When ZrHf2TiO8 in P-1 is calculated with DFT (PBE), the energy of mixing from ZrTi3O8 and ZrHf3O8 in the C2/m structure is 12.16 meV/atom.